compound  case  functional  remark  result
stack of HfO2 on Ga-terminated GaAs(001)  interface 2, the lower cation-terminated (001) face of GaAs against HfO2  r2SCAN  one small model of the interface; the same calculation in HSE06 missed its lab check  valence band offset (VBM of GaAs less that of amorphous HfO2) 1.66 eV; conduction band offset (CBM of amorphous HfO2 less that of GaAs) 1.93 eV
amorphous SiO₂ surface bearing 4.1 OH groups per nm²  reaction O-H* + Ta(NMe2)5 → O-Ta(NMe2)4* + HNMe2 (Ta(NMe2)5 = pentakis(dimethylamido)tantalum) at a full inhibitor layer of (dimethylamino)trimethylsilane (bound by SiMe3(NMe2) + H* → SiC3H9* + C2H7N; 2.8 per nm²), 1.45 nm² cell, gas at 10 Pa  transition-state theory on rev-vdW-DF2//r2SCAN+rVV10  not checked against measurements; a higher saddle may lie on the way; one patch of a glass that a learned potential made; the slab has a lower form; with estimated vibrations  Arrhenius activation energy of the reaction from the adsorbed state (250 °C) 3.30 eV; log10 of the rate constant of the reaction from the adsorbed state in s⁻¹ (250 °C) -19.1; log10 of the reaction probability per collision (250 °C) -37.5